HSE06 on r2SCAN+rVV10 geometries predicts that polar orthorhombic (Pca21) HfO2 (clamped to the polar phase's (011) plane at 0% biaxial strain, in its own lowest orientation) (remark: not checked against measurements) has a calculated band gap of 6.14 eV.
HSE06 on r2SCAN+rVV10 geometries gives antipolar orthorhombic (Pbca) Hf0.5Zr0.5O2 with La on 3.12% of the cation sites, Y on 3.12% of the cation sites and compensating vacancies on 1.56% of the O sites (stress-free, one quasi-random Hf15Zr15LaYO63 cell) (remark: not checked against measurements) a calculated band gap (counting any defect levels) of 5.27 eV.